Simulation summary

r²SCAN+U gives Ba2ScMoO6 (space group I4/mmm) a bulk over shear modulus of 1.77, a longitudinal sound speed of 6.71 km/s, a transverse sound speed of 3.81 km/s, a mean sound speed of 4.24 km/s, a Debye temperature of 526 K and a minimum lattice thermal conductivity of 1.4 W/(m K). r²SCAN+U+rVV10 predicts that In2Cr3F8 (space group P-1) has a bulk over shear modulus of 1.79, a longitudinal sound speed of 2.68 km/s, a transverse sound speed of 1.51 km/s, a mean sound speed of 1.68 km/s, a Debye temperature of 196 K and a minimum lattice thermal conductivity of 0.48 W/(m K). r²SCAN+rVV10 predicts that C8H10K2O10 (space group P21/c) has a bulk over shear modulus of 1.93, a longitudinal sound speed of 4.98 km/s, a transverse sound speed of 2.76 km/s, a mean sound speed of 3.07 km/s, a Debye temperature of 430 K and a minimum lattice thermal conductivity of 1.3 W/(m K). r2SCAN meta-GGA gives W2AlB (space group P63/mmc) (remark: metallic, and in good metals electrons carry most of the heat) a bulk over shear modulus of 1.78, a longitudinal sound speed of 5.55 km/s, a transverse sound speed of 3.14 km/s, a mean sound speed of 3.50 km/s, a Debye temperature of 436 K and a minimum lattice thermal conductivity of 1.2 W/(m K). r2SCAN meta-GGA predicts that Sc3ZrSn2C2 (space group P3m1) (remark: metallic, and in good metals electrons carry most of the heat) has a bulk over shear modulus of 1.46, a longitudinal sound speed of 6.12 km/s, a transverse sound speed of 3.66 km/s, a mean sound speed of 4.05 km/s, a Debye temperature of 458 K and a minimum lattice thermal conductivity of 1.1 W/(m K). r²SCAN+U gives CoAlO3 (space group R-3) a bulk over shear modulus of 1.63, a longitudinal sound speed of 9.57 km/s, a transverse sound speed of 5.56 km/s, a mean sound speed of 6.17 km/s, a Debye temperature of 899 K and a minimum lattice thermal conductivity of 2.8 W/(m K). r2SCAN meta-GGA predicts that Pd3Pb2Se2 (space group R-3m) (remark: metallic, and in good metals electrons carry most of the heat) has a bulk over shear modulus of 3.31, a longitudinal sound speed of 3.04 km/s, a transverse sound speed of 1.41 km/s, a mean sound speed of 1.59 km/s, a Debye temperature of 170 K and a minimum lattice thermal conductivity of 0.42 W/(m K). r2SCAN meta-GGA gives Fe2CoPtN (space group P4/mmm) (remark: metallic, and in good metals electrons carry most of the heat) a bulk over shear modulus of 2.29, a longitudinal sound speed of 5.50 km/s, a transverse sound speed of 2.89 km/s, a mean sound speed of 3.23 km/s, a Debye temperature of 429 K and a minimum lattice thermal conductivity of 1.2 W/(m K).